Compound; Symmetry; Theory; Formation energy [eV atom⁻¹]
Ti-Ta-In compound Ti3TaIn2; P-3m1; optPBE-vdW; -0.10
Rb2AuAgTe2 (rubidium gold silver telluride); C2/m; optB88-vdW; -0.66